Calculated properties

| Formula | Space group | System | Method | Result | lab value |
|---|---|---|---|---|---|
| TaMoO$_{4}$ | P2$_{1}$/c | - | DFT-PBE | lattice constant a 5.114 Å; lattice constant b 5.074 Å; lattice constant c 5.079 Å; density 8.595 g/cm³; mean distance to the nearest neighbour 2.027 Å; β of the conventional cell 91.93 ° | - |
| WSSe | P3m1 | P substituting for S (site 2 of 4), 1 in 12 | r2SCAN+D3(BJ) | lattice constant a 3.241 Å; lattice constant c 25.17 Å; mean distance from the doped site to its 3 nearest neighbours 2.427 Å; change in volume per atom -0.668 % | - |
| ScAl$_{3}$N$_{4}$ | P$\bar{4}$3m | - | DFT-PBEsol | lattice constant a 4.500 Å; density 3.316 g/cm³; mean distance to the nearest neighbour 1.934 Å; mean distance from Sc to its 4 nearest neighbours 2.048 Å | - |
| InGa$_{3}$S$_{4}$ | P3m1 | chlorine-for-sulfur substitution (Cl$_{S}$) (site 2 of 4), 1 in 16 | PBE+D3(BJ) | lattice constant a 3.647 Å; lattice constant c 15.96 Å; mean distance from the doped site to its 3 nearest neighbours 2.737 Å; change in volume per atom 0.395 % | - |
| TaP | Fm$\bar{3}$m | - | DFT (LDA) | lattice constant a 4.984 Å; density 11.37 g/cm³; mean distance to the nearest neighbour 2.492 Å; mean distance from P to its 6 nearest neighbours 2.492 Å | TaP (tetragonal, I41md): density 11.15 g/cm³ (theoretical density) |
| CuFe$_{2}$O$_{4}$ | I4$_{1}$/amd | gold-for-copper substitution (Au$_{Cu}$), 1 in 4 | DFT-PBEsol | lattice constant a 5.729 Å; lattice constant c 8.204 Å; mean distance from the doped site to its 4 nearest neighbours 2.107 Å; change in volume per atom 3.050 % | - |
| Ga$_{4}$TeSe$_{3}$ | P3m1 | sulfur-for-selenium substitution (S$_{Se}$) (site 6 of 6), 1 in 18 | PBE+D3(BJ) | lattice constant a 3.852 Å; lattice constant c 32.18 Å; mean distance from the doped site to its 3 nearest neighbours 2.399 Å; change in volume per atom -0.456 % | - |
| MoSSe | P$\bar{6}$m2 | nitrogen-for-sulfur substitution (N$_{S}$), 12.5% N | PBE+D3(BJ) | lattice constant a 3.198 Å; lattice constant c 12.33 Å; mean distance from the doped site to its 3 nearest neighbours 2.015 Å; change in volume per atom -1.460 % | - |
| YSc5N6 | Pmmm | Ti substituting for Sc (site 2 of 3), 1 in 10 | DFT-r2SCAN | lattice constant a 3.204 Å; lattice constant b 4.572 Å; lattice constant c 9.659 Å; mean distance from the doped site to its 6 nearest neighbours 2.176 Å; change in volume per atom -1.912 % | - |
| ZrNbO4 | P-4m2 | - | DFT-PBEsol | lattice constant a 3.558 Å; lattice constant c 5.061 Å; density 6.431 g/cm³; mean distance to the nearest neighbour 2.057 Å; mean distance from Zr to its 4 nearest neighbours 2.072 Å | - |
| Ge$_{2}$Sc$_{2}$Te$_{5}$ | P$\bar{3}$m1 | zinc-for-scandium substitution (Zn$_{Sc}$), 1 in 8 | rVV10 | lattice constant a 4.228 Å; lattice constant c 17.32 Å; mean distance from the doped site to its 6 nearest neighbours 3.306 Å; change in volume per atom 0.134 % | - |
| Al$_{4}$GaP$_{3}$As$_{2}$ | Cm | - | DFT-PBEsol | lattice constant a 6.787 Å; lattice constant b 3.932 Å; lattice constant c 16.16 Å; density 3.269 g/cm³; mean distance to the nearest neighbour 2.387 Å; mean distance from Al to its 4 nearest neighbours 2.403 Å | - |